Simulation summary

Within r²SCAN, the 13 O atoms (those within 4 Å of the defect) at an O vacancy (charge +2; the missing O was bonded to 3 In and 1 Zn; nearest metals In at 2.2 Å, In at 2.4 Å, In at 2.8 Å, In at 3.3 Å and Zn at 3.5 Å) in reduced-density amorphous InGaZnO4 (ρ = 5.53 g cm⁻³) (remark: not checked against measurements; a learned potential made the glass; includes a lasting rearrangement of the glass; without the cell's charged background, about 0.2 eV higher per unit of positive charge) is found to have an average initial-state O 1s core-level binding energy shift relative to the same atoms in the defect-free structure of 0.02 eV.
The V_Al–H_i complex in wurtzite AlN (P63mc) (charge +1, spin 3/2, about Cs symmetry, nucleus: Al with 4 N at 1.87 to 1.88 Å, 1.88 Å from the atom with the most spin, mean of 2 alike, the higher in isotropic coupling's size of 2 such) was studied in PBEsol on HSE06 geometries (remark: a state with opposed spins is lower; the ground state is unsure; the isotropic part lacks core polarization), where its ²⁷Al isotropic hyperfine coupling constant equals -8.33 MHz and its ²⁷Al dipolar hyperfine coupling b (A∥ = a_iso + 2b) equals 0.34 MHz.
Within r²SCAN, polar orthorhombic (Pca21) ZrO2 with Ba on 3.12% of the cation sites and compensating vacancies on 1.56% of the O sites ((001) film at -2% biaxial strain, one quasi-random Zr31BaO63 cell, lowest unconstrained path found for polarization reversal in 32 formula units) (remark: not checked against measurements; the path passes a structure below both polar states) is found to have a transition-state energy for polarization switching, relative to the initial polar state of 26.2 meV per formula unit.
Within PBEsol ΔSCF on r2SCAN+rVV10 geometries, a C atom (in a molecule with no bond to the surface; bonded to 3 H and C; one of 4 alike) of intact adsorbed Hf(NEtMe)4 on amorphous SiO2 with 4.1 Si-CH3 per nm² (coverage 0.69 per nm²) (remark: not checked against measurements; one small patch, and a learned potential made the glass) is found to have a ΔBE(C 1s) vs. C bonded to 3 H and 1 C in Hf(NEtMe)4(g) of -0.82 eV.
Within RPBE//rev-vdW-DF2, dissociation of adsorbed SiHF3 into adsorbed SiF3 and an adsorbed H atom on Ni-terminated δ-Ni2Si(100) (axes b < a < c) (remark: not checked against measurements) is found to have a ΔrE for separately adsorbed species of -0.11 eV.
The reaction pyrrole → NC4H4* + H* (by N-H scission) on bare (110) face of molybdenum (lateral cell area 1.12 nm², under 10 Pa of gas) was studied in transition-state theory on rev-vdW-DF2//r2SCAN+rVV10 (remark: this method missed its lab check on sticking probabilities; with estimated vibrations), where its log10 of the surface reaction rate constant relative to the adsorbed state, k in s⁻¹, T = 250 °C equals 6.5.
Within DD-RSH-CAM, interstitial Si in rutile MgF2 (P42/mnm) (remark: a lower state may be missing; the host's gap may be too wide; this method missed its lab check) is found to have a transition level (4+/2+) above Ev of 8.10 eV, a transition level (4+/2+) below Ec of 6.10 eV, an acceptor level (0/-) above Ev of 11.25 eV, an acceptor level (0/-) below Ec of 2.96 eV, a transition level (-/3-) above Ev of 12.72 eV and a transition level (-/3-) below Ec of 1.48 eV.
Within r2SCAN+rVV10, the etch step (*Si)2(*SiCl)Si• + F2(g) → (*Si)2(*SiCl)SiF + F(g) (the dangling bond taking F from F2) on Si(100)-(2×1), with one Cl on each dimer atom (1.18 nm² cell) (remark: this method missed its lab check on barriers; no saddle was found; semilocal DFT tends to lower or remove radicals' barriers) is found to have an energy barrier from the start of the reaction path of 0.00 eV.
Within r2SCAN-D4/SMD//B3LYP-D4, P-O cleavage in PO(OH)2-OSi(OH)3 (cluster model of PSG, etchant: HF2⁻, solvent: water) (1 M etchant, 3 more waters treated explicitly, associative channel) (remark: this method missed its lab check; the change with temperature is unreliable) is found to have a log10 of the reaction rate per bond in 1/s from the Eyring equation at 80 °C with 1 M etchant of -3.4.
Within DD-PBE0, a-InGaZnO (In:Ga:Zn = 1:1:2) with one O atom replaced by F (O site, pre-defect bonds 1.79/1.85 Å to Ga and 1.94 Å to Zn, EF = EC, vs. ½F2 and ½O2) (remark: a learned potential made the glass; not checked against measurements; one site in one model) is found to have a formation energy of the defect in the +1 charge state of -0.01 eV and a formation energy of the defect in the -1 charge state of 0.68 eV.
Within ωB97M-V/SMD//B3LYP-D4 with 12 explicit outer waters, aqueous-phase [Pt(OH)3(H2O)3]+ (octahedral structure, 2S + 1 = 1) is found to have a mean total intrinsic atomic orbital (IAO) charge of the outer-shell waters of 0.35 e.
the loss of one B atom from adsorbed BNB to the Ru(10-15) surface, leaving BN* and B* was studied in r2SCAN+rVV10//rev-vdW-DF2 (remark: the same calculation in rev-vdW-DF2 missed its lab check), where its intrinsic activation energy of the surface step, from the adsorbed reactant equals 1.26 eV.
a substrate-free Hf0.5Zr0.5O2 film with a thickness of 3 cation layers, cut parallel to the (001) plane of the polar Pca21 crystal (polar axis along c, alternating Hf and Zr planes, 1 OH⁻ adsorbed on the positive surface and 1 H⁺ on the negative surface per 26 Å² cell) was studied in r2SCAN+rVV10 (remark: not checked against measurements), where its percent change in the distance between cation planes 1 and 2 with respect to the bulk (counting from the positively polarized surface) equals -3.3 % and its percent change in the distance between cation planes 2 and 3 with respect to the bulk (counting from the positively polarized surface) equals -2.1 %.
normal O site near the interface of an amorphous Al2O3 film on amorphous InGaZn4O7 (3.0 Å into the amorphous Al2O3 from interface 2, total charge +1, reaction: O-H → H on another O, sought towards the channel's middle) was studied in r²SCAN (remark: one path at one site in one model; only H's modes are counted; not checked against measurements), where its ZPE correction to the forward barrier (H) equals -0.126 eV, its change in forward barrier height due to zero-point energy, deuterated equals -0.089 eV, its zero-point energy correction to the reverse barrier for hydrogen equals -0.143 eV, its zero-point correction to the reverse barrier with deuterium equals -0.101 eV, its change in reaction energy due to zero-point energy, for hydrogen equals 0.018 eV and its ZPE correction to ΔE_rxn with D in place of H equals 0.012 eV.
the gas-phase reaction InCpCl2 → InCl2 + Cp was studied in a collision-limit estimate on PBE0-D3(BJ) (remark: not checked against measurements), where its upper bound on log10(k∞/s⁻¹) at 200 °C equals -3.5, its upper bound on log10(k∞/s⁻¹) at 300 °C equals 0.6 and its upper bound on log10(k∞/s⁻¹) at 400 °C equals 3.4.
Within r2SCAN with spin–orbit coupling, SrIrGe3 (I4mm) (r2SCAN-relaxed structure) is found to have a ballistic-limit conductance per cross-sectional area, current crossing the (001) plane of 0.444 ×10¹⁵ S/m², a ballistic-limit conductance per cross-sectional area, current crossing the (100) plane of 0.320 ×10¹⁵ S/m², a ballistic-limit conductance per cross-sectional area, current crossing the (110) plane of 0.314 ×10¹⁵ S/m², a ballistic-limit conductance per cross-sectional area, current crossing the (101) plane of 0.360 ×10¹⁵ S/m² and a ballistic-limit conductance per cross-sectional area, current crossing the (111) plane of 0.335 ×10¹⁵ S/m².
O trapped at a vacancy in Cu (Fm-3m) (O coordinated by 4 Cu) was studied in RPBE on rescaled r2SCAN geometries (remark: not checked against measurements), where its binding energy of interstitial oxygen to the vacancy excluding ZPE (positive for attraction) equals 0.78 eV and its zero-point-corrected vacancy binding energy E_bind of interstitial O (ZPE from r2SCAN, positive when binding is favorable) equals 0.81 eV.
A recoiling N atom in Si3N4 (β-Si3N4 lattice, recoil atom on a C3 axis with 3 Si nearest neighbors, 182-atom box at 0 K, launched along [0.03 -0.27 0.24 1], 41° off head-on with a bonded neighbor, launch line missing the N atom 2.7 Å ahead by 0.9 Å) was studied in r2SCAN molecular dynamics (remark: not checked against measurements; from the kinematics of one head-on collision with a free atom), where its minimum incident Xe ion energy to transfer the threshold displacement energy (any surviving defect) equals 47.1 eV and its electron beam energy threshold for any lasting displacement damage equals 95.7 keV.
The reaction Mo(PhEt)2 → C16H19Mo* + H* (by C-H scission; Mo(PhEt)2 = bis(ethylbenzene)molybdenum) at a full inhibitor layer of trimethoxy(propyl)silane (bound by Si(nPr)(OMe)3 → SiC5H13O2* + CH2O* + ½ H2; 2.0 per nm²) on bare (110) face of tungsten (lateral cell area 1.48 nm², under 10 Pa of gas) was studied in transition-state theory on r2SCAN+rVV10 (remark: not checked against measurements; the inhibitors move aside, over an unknown barrier; with estimated vibrations), where its Arrhenius activation energy Ea with the adsorbed state as initial state, T = 250 °C equals 1.92 eV, its log10 of the attempt frequency for reaction from the adsorbed state in s⁻¹ at 250 °C equals 11.6, its log10 of the surface reaction rate constant relative to the adsorbed state, k in s⁻¹, T = 250 °C equals -6.9, its log10(k_−1/s⁻¹) for the reverse step at 250 °C equals 7.0 and its base-10 logarithm of the reactive sticking coefficient, 250 °C equals -18.0.
Within rev-vdW-DF2//r2SCAN+rVV10, the reaction O-H* + MoCl5 → O-MoCl4* + HCl (first ligand exchange) on hydroxylated α-Al2O3 substrate, (0001) face, bridging OH site density 15.3 nm⁻² (1.37 nm² surface cell) (remark: r2SCAN+rVV10 missed its lab check on barriers) is found to have an activation energy from an intermediate of 0.55 eV, a transition-state energy relative to the separated reactants of -1.08 eV, a reverse barrier from an intermediate of 0.76 eV and an overall energy barrier including desorption (largest rise from any state to a later one) of 0.75 eV.
Ti on Ir's site in IrAl (Pm-3m) was studied in r²SCAN, where its relaxation volume in a 216-site supercell equals 3.6 Å^3, its separation between the defect atom and its nearest Al neighbour equals 2.62 Å, its Q_Bader(Ti), defect atom equals 0.79 e and its local magnetic moment of the Ti defect atom, positive when parallel to the cell's total moment equals 1.54 μB.
Within r²SCAN, cleavage through a sheet of Hf on Al sites in the (111) plane of Al (Fm-3m) (3.63 Hf atoms/nm² (1 per 4 primitive in-plane cells), charge-neutral supercell, cleavage plane between atomic layers 2.30 Å apart, Hf in the crystal prior to cleavage) is found to have a q_Bader(Hf) of 0.66 e, a shortest Hf-Al interatomic distance of 2.82 Å and an expansion perpendicular to the sheet of 0.14 Å.
the reaction cyclo[C(CH2CH3)(O)CHCHCHCH]* → (EtCp)* + O* on Rh(211) was studied in optB88-vdW//rev-vdW-DF2 (remark: the same calculation in rev-vdW-DF2 missed its lab check), where its intrinsic activation energy of the surface step, from the adsorbed reactant equals 0.41 eV.
An In atom (neighbours O at 2.05, 2.15, 2.17 and 2.24 Å; H at 1.92 Å; nearest metal In at 3.11 Å; 1.92 Å from the defect) at an O vacancy holding one H (charge -1; as H on metal; the missing O was bonded to 3 In; nearest metals In at 2.0 Å, In at 2.0 Å, In at 2.2 Å, In at 3.3 Å and In at 3.8 Å) in non-crystalline In-Zn oxide of metal composition In:Zn = 2:1 was studied in LAK on r2SCAN geometries (remark: such values missed their lab check, which had only other elements; a learned potential made the glass; the structure isn't a minimum in HSE06; it may ionize in a larger cell; metals trap two of the electrons, and in HSE06 such forms are almost never as stable as charge +1; includes a lasting rearrangement of the glass), where its ¹¹⁵In NMR quadrupolar coupling parameter C_Q equals -182 MHz and its quadrupole asymmetry parameter η equals 0.80.
The reaction O-H* + Hf(OtBu)4 → O-Hf(OtBu)3* + tBuOH (Hf(OtBu)4 = tetrakis(tert-butoxo)hafnium) at a full inhibitor layer of acetylacetone (enol) (bound by Hacac + OH* → C5H7O2* + H2O; 3.3 per nm²), less one molecule per cell, on amorphous HfO2 film surface with an areal OH density of 6.7/nm² (lateral cell area 1.19 nm², under 10 Pa of gas) was studied in transition-state theory on ωB97M-V//r2SCAN+rVV10 (remark: not checked against measurements; a surface atom is drawn up, over an unknown barrier; an unconfirmed saddle; one patch of a glass that a learned potential made; with estimated vibrations), where its log10(k_−1/s⁻¹) for the reverse step at 250 °C equals 8.6 and its base-10 logarithm of the reactive sticking coefficient, 250 °C equals -21.7.
Within PBE0-D3(BJ), gaseous [Al(NHtBu)3]2 is found to have a d_min(Al-N), central atom to ligand of 1.810 Å, a largest Al-N separation between central Al and a ligand N of 1.968 Å, an IAO net atomic charge on the central aluminum atom of 1.11 e, a Bader partial charge on the Al centre of 2.48 e and an intramolecular distance between the two central atoms of 2.866 Å.
Within r2SCAN-D4//ωB97X-D3(BJ), electron-impact ion-pair formation of Ir⁺ and H⁻ from gas-phase IrH (remark: not checked against measurements; includes a large, rough spin-orbit shift; a ground state's spin is unsure) is found to have a thermochemical threshold Eth(0 K) of 11.29 eV.
An O atom (bonded to 2 In, 1 Ga and 1 Zn; 3.72 Å from the defect) at interstitial H (charge +1; as a hydroxyl; nearest metals Zn at 2.3 Å, Ga at 2.5 Å, Zn at 2.5 Å, In at 2.6 Å and Zn at 2.9 Å) in In-Ga-Zn oxide (amorphous, 1:1:4 metal atomic ratio) was studied in LAK on r2SCAN geometries (remark: such values missed their lab check; a learned potential made the glass; includes a lasting rearrangement of the glass; the sign means little, as η is near 1), where its ¹⁷O quadrupole coupling C_Q (eQV_zz/h) equals -2.19 MHz.
B substitutional at the Se site of freestanding single-layer 2H-WSe2 was studied in rev-vdW-DF2 (remark: a lower bound, as the guest's own compounds aren't counted; not checked against measurements), where its neutral defect formation energy under W-rich conditions, with μ_B referenced to α-B equals 2.53 eV and its neutral defect formation energy under Se-rich conditions, with μ_B referenced to α-B equals 3.27 eV.
Within r2SCAN-D4//ωB97X-D3(BJ), dissociative electron ionisation of isolated SiF3(OCH2CF3) (products: SiF3, rearranged OCH2CF3⁺, 2 e⁻) (remark: not checked against measurements) is found to have a thermochemical threshold Eth(0 K) of 13.00 eV.
Within r2SCAN with HSE06 band edges, interstitial Si in diamond-cubic Ge (Fd-3m) (in the growth that favours it most, with chemical potentials relative to the elements of 0 eV for Si) (remark: an unsure finite-size correction; a lower state may be missing; not checked against measurements) is found to have a charge-state +2 formation energy (EF at the VB maximum) of 3.52 eV, a charge-state +1 formation energy (EF at the VB maximum) of 3.88 eV, a charge-state 0 formation energy (EF at the VB maximum) of 4.02 eV, a charge-state -1 formation energy (EF at the VB maximum) of 4.87 eV, a charge-state -2 formation energy (EF at the VB maximum) of 6.04 eV and an E_form (EF at midgap) of 4.02 eV.
Within harmonic transition-state theory on optB88-vdW//rev-vdW-DF2, the reaction Al(CH3CH(CH2)CH3)(acac)* → Al(CH3CH(CH2)CH3)* + acac* on Al-terminated RuAl(100) (acac: acetylacetonate) (remark: the same calculation in rev-vdW-DF2 missed its lab check on barriers; DFT didn't follow the whole path) is found to have a log10 of the forward rate coefficient in s⁻¹ at 200 °C of -8.6, a log10 of the forward rate coefficient in s⁻¹ at 300 °C of -4.5, a log10 of the forward rate coefficient in s⁻¹ at 400 °C of -1.6 and a base-10 logarithm of the per-site reverse rate constant in s⁻¹ at 300 °C and unit coverages of 12.3.